Calculated properties

Formula	Symmetry	Case	Theory	Remark	Result
cubic Ni3Si	No. 221	vacancy–nitrogen defect pair (Vac_Ni–N_i)	PBEsol	not checked against measurements	ΔE_f relative to the most stable N site (Ni-rich limit set by E_f = 0 for a native defect) 1.02 eV; ΔE_f relative to the most stable N site (Si-rich limit set by E_f = 0 for a native defect) 0.42 eV; formation energy above that of the most favorable N site, for chemical potentials at the middle of their allowed range 0.72 eV
orthorhombic YSi	No. 63	vacancy–nitrogen defect pair (Vac_Y–N_i), in a hole beside the vacant site	RPBE	not checked against measurements; probably only metastable against splitting into two defects	ΔE_f relative to the most stable N site (Y-rich limit set by E_f = 0 for a native defect) 4.77 eV; ΔE_f relative to the most stable N site (Si-rich limit set by E_f = 0 for a native defect) 0.93 eV; formation energy above that of the most favorable N site, for chemical potentials at the middle of their allowed range 2.54 eV